Calculated properties

formula & space group & functional & result \\
\hline
SnSi$_{6}$C & P$\bar{4}$2m & MACE-MPA-0 (machine-learned potential) & elastic stiffness c44 32.36 GPa; ν$_{H}$ 0.342; calculated Vickers hardness (empirical relation) 3.944 GPa; longitudinal wave velocity of the polycrystalline aggregate 5.734 km/s; aggregate shear-wave velocity V$_{S}$ 2.809 km/s; θ$_{D}$ from the mean sound velocity 353.5 K \\
Mg$_{3}$BN$_{3}$ & P4/mmm & PET-MAD-S 1.6 (machine-learned potential) & elastic stiffness c44 18.06 GPa; ν$_{H}$ 0.315; longitudinal wave velocity of the polycrystalline aggregate 8.150 km/s; aggregate shear-wave velocity V$_{S}$ 4.238 km/s; θ$_{D}$ from the mean sound velocity 640.8 K \\
In$_{4}$AuCu & I422 & PET-MAD-S 1.6 (machine-learned potential) & elastic stiffness c44 8.76 GPa; ν$_{H}$ 0.385; longitudinal wave velocity of the polycrystalline aggregate 2.914 km/s; aggregate shear-wave velocity V$_{S}$ 1.261 km/s; θ$_{D}$ from the mean sound velocity 153.9 K \\
Li$_{2}$RbPS$_{4}$ & I$\bar{4}$2m & PET-OMat-S (machine-learned potential) & elastic stiffness c44 12.93 GPa; ν$_{H}$ 0.282; longitudinal wave velocity of the polycrystalline aggregate 4.471 km/s; aggregate shear-wave velocity V$_{S}$ 2.463 km/s; θ$_{D}$ from the mean sound velocity 287.6 K \\
Ca$_{2}$Zn$_{2}$OSe$_{2}$F$_{2}$ & I4/mmm & SevenNet-l3i5 (machine-learned potential) & elastic stiffness c44 19.23 GPa; ν$_{H}$ 0.339; longitudinal wave velocity of the polycrystalline aggregate 4.622 km/s; aggregate shear-wave velocity V$_{S}$ 2.279 km/s; θ$_{D}$ from the mean sound velocity 297.7 K \\
Ti3RuZn4 & P4/mmm & MACE-MPA-0 (machine-learned potential) & elastic stiffness c44 56.75 GPa; ν$_{H}$ 0.300; longitudinal wave velocity of the polycrystalline aggregate 4.903 km/s; aggregate shear-wave velocity V$_{S}$ 2.623 km/s; θ$_{D}$ from the mean sound velocity 351.9 K \\
KSr$_{2}$O$_{6}$I & R$\bar{3}$ & SevenNet-l3i5 (machine-learned potential) & elastic stiffness c44 16.90 GPa; ν$_{H}$ 0.305; longitudinal wave velocity of the polycrystalline aggregate 4.157 km/s; aggregate shear-wave velocity V$_{S}$ 2.201 km/s; θ$_{D}$ from the mean sound velocity 289.4 K \\
ordered Ti$_{2}$CSi$_{0.5}$Sn$_{0.5}$ & P$\bar{6}$m2 & PET-OMAD-S (machine-learned potential) & elastic stiffness c44 114.9 GPa; ν$_{H}$ 0.226; longitudinal wave velocity of the polycrystalline aggregate 7.111 km/s; aggregate shear-wave velocity V$_{S}$ 4.232 km/s; θ$_{D}$ from the mean sound velocity 585.0 K \\
SrAu$_{2}$ZnGa & I$\bar{4}$m2 & PET-OMat-S (machine-learned potential) & elastic stiffness c44 18.06 GPa; ν$_{H}$ 0.409; longitudinal wave velocity of the polycrystalline aggregate 2.900 km/s; aggregate shear-wave velocity V$_{S}$ 1.137 km/s; θ$_{D}$ from the mean sound velocity 136.4 K \\
CsBC & P-6m2 & GGA-PBEsol & elastic stiffness c44 43.02 GPa; longitudinal wave velocity of the polycrystalline aggregate 6.111 km/s; aggregate shear-wave velocity V$_{S}$ 3.746 km/s; θ$_{D}$ from the mean sound velocity 506.6 K \\
Mg$_{3}$Au$_{4}$Al & P4/mmm & PET-OMat-S (machine-learned potential) & elastic stiffness c44 42.78 GPa; ν$_{H}$ 0.351; longitudinal wave velocity of the polycrystalline aggregate 3.448 km/s; aggregate shear-wave velocity V$_{S}$ 1.650 km/s; θ$_{D}$ from the mean sound velocity 212.2 K \\
In6P3AsSb2 & P3m1 & SG4 & elastic stiffness c44 21.03 GPa; ν$_{H}$ 0.312; calculated Vickers hardness (empirical relation) 3.554 GPa; longitudinal wave velocity of the polycrystalline aggregate 4.027 km/s; aggregate shear-wave velocity V$_{S}$ 2.105 km/s; θ$_{D}$ from the mean sound velocity 229.1 K \\
NaRhTe2 & R-3m & PET-MAD-S 1.6 (machine-learned potential) & elastic stiffness c44 15.06 GPa; ν$_{H}$ 0.301; longitudinal wave velocity of the polycrystalline aggregate 3.334 km/s; aggregate shear-wave velocity V$_{S}$ 1.780 km/s; θ$_{D}$ from the mean sound velocity 202.2 K \\
RuNiZnGa & F$\bar{4}$3m & GGA-PBEsol & elastic stiffness c44 109.2 GPa; ħω_p (directional average) 5.282 eV; direction-averaged ρλ 11.30 10⁻¹⁶ Ω m²; ν$_{H}$ 0.321; longitudinal wave velocity of the polycrystalline aggregate 5.594 km/s; aggregate shear-wave velocity V$_{S}$ 2.871 km/s \\
ordered Ga$_{0.75}$Al$_{0.25}$Sb$_{0.25}$As$_{0.75}$ & P3m1 & SevenNet-l3i5 (machine-learned potential) & elastic stiffness c44 22.84 GPa; ν$_{H}$ 0.293; calculated Vickers hardness (empirical relation) 3.901 GPa; longitudinal wave velocity of the polycrystalline aggregate 4.288 km/s; aggregate shear-wave velocity V$_{S}$ 2.318 km/s; θ$_{D}$ from the mean sound velocity 262.9 K \\
Nb$_{2}$Tl & I4/mmm & SevenNet-0 (machine-learned potential) & elastic stiffness c44 48.96 GPa; ν$_{H}$ 0.385; longitudinal wave velocity of the polycrystalline aggregate 3.707 km/s; aggregate shear-wave velocity V$_{S}$ 1.605 km/s; θ$_{D}$ from the mean sound velocity 197.9 K \\
YZnSi & I4$_{1}$md & SevenNet-l3i5 (machine-learned potential) & elastic stiffness c44 38.67 GPa; ν$_{H}$ 0.300; longitudinal wave velocity of the polycrystalline aggregate 5.198 km/s; aggregate shear-wave velocity V$_{S}$ 2.776 km/s; θ$_{D}$ from the mean sound velocity 340.7 K \\
In4NP2As & P3m1 & PET-MAD-S 1.6 (machine-learned potential) & elastic stiffness c44 26.10 GPa; ν$_{H}$ 0.313; calculated Vickers hardness (empirical relation) 4.591 GPa; longitudinal wave velocity of the polycrystalline aggregate 4.564 km/s; aggregate shear-wave velocity V$_{S}$ 2.379 km/s; θ$_{D}$ from the mean sound velocity 276.4 K \\
Ca$_{2}$AuO$_{2}$I & R$\bar{3}$m & PET-MAD-S 1.6 (machine-learned potential) & elastic stiffness c44 16.01 GPa; ν$_{H}$ 0.318; longitudinal wave velocity of the polycrystalline aggregate 3.986 km/s; aggregate shear-wave velocity V$_{S}$ 2.059 km/s; θ$_{D}$ from the mean sound velocity 246.7 K \\
CaPtGa & P6$_{3}$/mmc & SevenNet-l3i5 (machine-learned potential) & elastic stiffness c44 22.56 GPa; ν$_{H}$ 0.383; longitudinal wave velocity of the polycrystalline aggregate 3.217 km/s; aggregate shear-wave velocity V$_{S}$ 1.399 km/s; θ$_{D}$ from the mean sound velocity 168.2 K \\
Ca2Sc2Si2O & I4/mmm & SevenNet-l3i5 (machine-learned potential) & elastic stiffness c44 30.63 GPa; ν$_{H}$ 0.286; longitudinal wave velocity of the polycrystalline aggregate 6.495 km/s; aggregate shear-wave velocity V$_{S}$ 3.556 km/s; θ$_{D}$ from the mean sound velocity 432.0 K \\
Ta2Ti3C2N3 & P3m1 & SevenNet-l3i5 (machine-learned potential) & elastic stiffness c44 71.83 GPa; ν$_{H}$ 0.309; longitudinal wave velocity of the polycrystalline aggregate 6.841 km/s; aggregate shear-wave velocity V$_{S}$ 3.597 km/s; θ$_{D}$ from the mean sound velocity 543.6 K \\
CaAu$_{2}$Al & R$\bar{3}$m & PET-OMAD-S (machine-learned potential) & elastic stiffness c44 21.53 GPa; ν$_{H}$ 0.310; longitudinal wave velocity of the polycrystalline aggregate 3.163 km/s; aggregate shear-wave velocity V$_{S}$ 1.659 km/s; θ$_{D}$ from the mean sound velocity 200.6 K \\
SrLaAg2Ga2 & P-3m1 & SevenNet-l3i5 (machine-learned potential) & elastic stiffness c44 15.52 GPa; ν$_{H}$ 0.322; longitudinal wave velocity of the polycrystalline aggregate 3.296 km/s; aggregate shear-wave velocity V$_{S}$ 1.688 km/s; θ$_{D}$ from the mean sound velocity 190.9 K \\
KLuIn$_{2}$Br$_{6}$ & R3 & PET-OMat-S (machine-learned potential) & elastic stiffness c44 4.98 GPa; ν$_{H}$ 0.374; longitudinal wave velocity of the polycrystalline aggregate 2.018 km/s; aggregate shear-wave velocity V$_{S}$ 0.906 km/s; θ$_{D}$ from the mean sound velocity 89.64 K \\
ScHf$_{4}$ & I4/m & PET-OMAD-S (machine-learned potential) & elastic stiffness c44 56.19 GPa; highest Γ-point phonon frequency of the simulation cell 193.0 cm-1; ν$_{H}$ 0.341; longitudinal wave velocity of the polycrystalline aggregate 3.571 km/s; aggregate shear-wave velocity V$_{S}$ 1.753 km/s; θ$_{D}$ from the mean sound velocity 210.1 K \\
CoAlSb & F$\bar{4}$3m & GGA-PBEsol & elastic stiffness c44 61.36 GPa; ν$_{H}$ 0.301; longitudinal wave velocity of the polycrystalline aggregate 5.533 km/s; aggregate shear-wave velocity V$_{S}$ 2.950 km/s; θ$_{D}$ from the mean sound velocity 385.9 K \\
TiCo5 & P-62m & PET-OMat-S (machine-learned potential) & elastic stiffness c44 67.42 GPa; ν$_{H}$ 0.311; longitudinal wave velocity of the polycrystalline aggregate 5.628 km/s; aggregate shear-wave velocity V$_{S}$ 2.949 km/s; θ$_{D}$ from the mean sound velocity 436.8 K \\
CaLaPd$_{2}$As$_{2}$ & P$\bar{3}$m1 & GGA-PBEsol & elastic stiffness c44 34.48 GPa; ħω_p (directional average) 3.590 eV; basal-plane Drude plasma energy ħω_p 4.355 eV; unscreened plasma frequency along c 0.853 eV; direction-averaged ρλ 25.19 10⁻¹⁶ Ω m²; ρλ figure of merit for basal-plane transport 17.09 10⁻¹⁶ Ω m² \\
Na$_{2}$SrGeCl$_{6}$ & R3 & MACE-MPA-0 (machine-learned potential) & elastic stiffness c44 11.74 GPa; ν$_{H}$ 0.312; longitudinal wave velocity of the polycrystalline aggregate 3.709 km/s; aggregate shear-wave velocity V$_{S}$ 1.937 km/s; θ$_{D}$ from the mean sound velocity 212.4 K \\
Ba$_{2}$Sc$_{2}$Si$_{2}$O & I4/mmm & GGA-PBEsol & elastic stiffness c44 19.94 GPa; ν$_{H}$ 0.191; longitudinal wave velocity of the polycrystalline aggregate 4.464 km/s; aggregate shear-wave velocity V$_{S}$ 2.758 km/s; θ$_{D}$ from the mean sound velocity 315.6 K \\
C11b Ti$_{2}$Pd & - & PET-OMAD-S (machine-learned potential) & elastic stiffness c44 85.58 GPa; ν$_{H}$ 0.341; longitudinal wave velocity of the polycrystalline aggregate 5.302 km/s; aggregate shear-wave velocity V$_{S}$ 2.604 km/s; θ$_{D}$ from the mean sound velocity 348.9 K \\